Computed values

rhombohedral CaSnF6 (01-12)/stannite-type Cu2CdSnTe4 (101) interface by r²SCAN+rVV10 -> W_sep 0.324 J m⁻², shortest nearest-neighbor distance across the interface 2.26 angstrom, interfacial dipole energy 0.255 eV
tetragonal Mo2N (001)/cubic PbS (100) interface by r²SCAN+rVV10 (remark: this method failed a lab check: work of separation) -> W_sep 1.61 J m⁻²
interface between Sn (100) and Y2SiO5 (001) (X2 oxyorthosilicate type) by r²SCAN+rVV10 -> separation between the metal and substrate slabs 2.40 angstrom
rhombohedral NaHoS2 (0001)/rhombohedral Al2O3 (0001) interface by r²SCAN+rVV10 -> W_sep 1.14 J m⁻², shortest nearest-neighbor distance across the interface 2.19 angstrom, interfacial dipole energy -2.23 eV
hexagonal TaSi2 (0001)/rhombohedral InSe (0001) interface by r²SCAN+rVV10 (remark: this method failed a lab check: work of separation) -> W_sep 0.616 J m⁻²
ZrCs2O3 in Cmcm by hybrid DFT (HSE06) -> calculated E_g^dir 5.40 eV
stack of two NbS3 monolayers by r²SCAN+rVV10 -> out-of-plane interlayer force constant per unit area 60.0 GPa/nm, shear stiffness K_s 18.9 GPa/nm, interlayer gap between outermost atomic planes 2.86 angstrom
orthorhombic Ca2Ge (100)/orthorhombic RuSb2 (110) interface by r²SCAN+rVV10 -> W_sep 1.55 J m⁻², shortest nearest-neighbor distance across the interface 2.80 angstrom, interfacial dipole energy -2.30 eV
Fm-3m PbSe(110) on Fd-3m ZnGa2O4(110), fit 2 by r²SCAN+rVV10 with HSE06 band edges -> valence band offset (PbSe relative to ZnGa2O4) 3.62 eV, conduction band offset (PbSe relative to ZnGa2O4) -0.492 eV
HfZrN2 in P4/mmm by DFT (PBEsol) -> bulk modulus 278 GPa
Zn0.4375Cd0.5625Se/Hg0.6875Cd0.1875Mg0.125S0.875Se0.125 on Zn0.5Cd0.5Se(001) by HSE06 with spin–orbit coupling -> conduction band offset (Hg0.6875Cd0.1875Mg0.125S0.875Se0.125 relative to Zn0.4375Cd0.5625Se) -0.808 eV, valence band offset (Zn0.4375Cd0.5625Se relative to Hg0.6875Cd0.1875Mg0.125S0.875Se0.125) 0.110 eV, calculated E_g(Zn0.4375Cd0.5625Se) 1.68 eV, calculated E_g(Hg0.6875Cd0.1875Mg0.125S0.875Se0.125) 0.985 eV
MoSeTe on InSe by HSE06 with r²SCAN's spin-orbit shift -> calculated E_g(InSe) 2.39 eV, calculated E_g(MoSeTe) 1.59 eV
orthorhombic PrScO3 (100)/cubic CeO2 (110) interface by r²SCAN+rVV10 -> W_sep 1.51 J m⁻², shortest nearest-neighbor distance across the interface 2.18 angstrom, interfacial dipole energy 1.43 eV
F-43m GaN(100) on Fm-3m MgO(100) by r²SCAN+rVV10 -> W_sep 1.13 J m⁻², shortest nearest-neighbor distance across the interface 1.94 angstrom, interfacial dipole energy 1.13 eV
Sb/Ge (111) contact by DFT (r2SCAN) -> γ_int 0.353 J m⁻²
trigonal CaMg2Bi2 (0001)/cubic GaAs (100) interface, lattice match 4 by r²SCAN+rVV10 with HSE06 band edges -> valence band offset (CaMg2Bi2 relative to GaAs) 0.537 eV, conduction band offset (CaMg2Bi2 relative to GaAs) -0.198 eV